the reaction CH3CH2OH* → CH3CHOH* + H* on Mo(110) precovered with 2.3 (EtCp) per nm² (1.75 nm² cell) was studied in RPBE//rev-vdW-DF2 (remark: not checked against measurements), where its reaction energy E_rxn, non-interacting separate adsorbates equals -0.10 eV.
the reaction tmm* → CH2CCH2* + CH2* on Hf/N-terminated HfN(100) (tmm: trimethylenemethane) was studied in r2SCAN+rVV10//rev-vdW-DF2 (remark: not checked against measurements), where its reaction energy E_rxn, non-interacting separate adsorbates equals 1.23 eV.
Within optB88-vdW//rev-vdW-DF2, the reaction CH3CHCH* → CH3CCH* + H* on Al/Cu-terminated θ-CuAl2(101) (remark: not checked against measurements) is found to have a reaction energy E_rxn, non-interacting separate adsorbates of 0.19 eV.
Within r2SCAN+rVV10//rev-vdW-DF2, the elementary step cyclo[C(CHCO)CHCHCHCH]* → cyclo[C(CH)CHCHCHCH]* + CO* over Rh(100) (remark: not checked against measurements) is found to have a reaction energy E_rxn, non-interacting separate adsorbates of -0.49 eV.
Within rev-vdW-DF2//r2SCAN+rVV10, the ligand transfer F* + Al(CH3)3 → CH3* + AlF(CH3)2, which hands CH3 to a top Al atom (originally bonded to 6 F; already with 1 CH3 in place of as many F) on α-AlF₃(01-12) at the hexacoordinated surface site (surface area of 1.92 nm² per cell) (remark: not checked against measurements; the ligand ends on another atom) is found to have an E_rxn, isolated reactants to isolated products of 0.67 eV.
Within r2SCAN+rVV10, the reaction Se-Se + HCl → Se-Cl + H-Se of one molecule with one Se-Se bond in glassy GeSe₂ (at one 2.4 Å bond picked for a low transition state, with the attacked Se bonded to 1 Ge and 1 Se, and the leaving Se to 1 Ge and 1 Se at an angle of 94° to the bond) (remark: this method missed its lab check on reaction energies; a learned potential made the glass) is found to have a net reaction energy E_rxn (reference: molecule in vacuum and empty glass matrix, negative values favorable) of 0.73 eV.
the reaction CH3* → CH2* + H* on Si-terminated tetragonal WSi2(112) precovered with 4.8 CH3 per nm² (in-plane cell area 1.24 nm²) was studied in rev-vdW-DF2 (remark: not checked against measurements), where its reaction energy E_rxn, non-interacting separate adsorbates equals -0.34 eV.
The reaction O2 → O* + O* (dissociative adsorption) on bare Ta(110) (1.23 nm² cell) was studied in r2SCAN+rVV10 (remark: not checked against measurements), where its reaction energy with the separated reactants as the zero of energy, to the product equals -10.84 eV.
the reaction AlH2(iPr-amd)* → AlH(iPr-amd)* + H* on Al-terminated Ni2Al3(10-11) (iPr-amd: N,N'-diisopropylacetamidinate) was studied in RPBE//rev-vdW-DF2 (remark: this method puts whole depositions too far uphill), where its reaction energy E_rxn, non-interacting separate adsorbates equals -0.50 eV.
the reaction SiH₂I₂* → SiH₂I* + I* on Ni-terminated δ-Ni₂Si(100) (axes b < a < c) precovered with 5.7 CO per nm² (in-plane cell area 1.05 nm²) was studied in optB88-vdW//rev-vdW-DF2 (remark: not checked against measurements; the layer rearranges into a higher form than its reference, and a lower one may exist; it may split as it lands), where its reaction energy E_rxn, non-interacting separate adsorbates equals -0.68 eV.
the reaction Si3H8* → SiH3SiH2* + SiH3* on Si-terminated IrSi(011) (axes b < a < c) precovered with 5.1 F per nm² (in-plane cell area 1.57 nm²) was studied in optB88-vdW//rev-vdW-DF2 (remark: not checked against measurements; an adsorbed state may be short-lived; it may split as it lands; a bond is so stretched that an adsorbate may be little more than its pieces), where its reaction energy E_rxn, non-interacting separate adsorbates equals -2.28 eV.
scission of surface-bound SiH₃SiH₂SiH₂ into surface-bound SiH₂SiH₂ and SiH₃ on the Co/Si termination of CoSi₂(110) was studied in rev-vdW-DF2 (remark: not checked against measurements; a bond is so stretched that an adsorbate may be little more than its pieces), where its reaction energy E_rxn, non-interacting separate adsorbates equals -0.92 eV.
Within r2SCAN+rVV10, the etch step (*Si)2SiF2 + Br2(g) → (*Si)SiBrF2 + *SiBr (Br2 breaking the Si-Si back bond; once the site has reacted with 1 F2) on fluorine-terminated silicon (111) with one Si-F bond per top-layer atom (simulation cell of 1.15 nm²) (remark: not checked against measurements; an adsorbed atom starts beneath the surface; other bonds change too) is found to have a product energy minus the sum of the isolated reactant energies of -1.20 eV and a ΔEr for the best of the sites examined (separated reactants to product) of -1.33 eV.
The etch step (*Ge)2(*GeH)GeH + F2(g) → (*Ge)(*GeH)GeHF + *GeF (F2 breaking the Ge-Ge back bond) on H-Ge(100) surface (2×1, 1 H on each dimer atom) (simulation cell of 1.28 nm²) was studied in RPBE//r2SCAN+rVV10 (remark: not checked against measurements), where its product energy minus the sum of the isolated reactant energies equals -4.84 eV.
Within rev-vdW-DF2, the surface reaction SiH₂_ads → SiH_ads + H_ads on single-crystal Pt(111) (remark: not checked against measurements) is found to have a reaction energy E_rxn, non-interacting separate adsorbates of -0.90 eV.
the surface reaction cyclo[CH₂CH₂CH₂CH₂CH₂CH₂]* -> cyclo[CH₂CH₂CH₂CH₂CH₂CH]* + H* on the (110) face of tetragonal MoSi₂, Mo/Si-terminated was studied in rev-vdW-DF2 (remark: not checked against measurements), where its reaction energy E_rxn, non-interacting separate adsorbates equals 0.41 eV.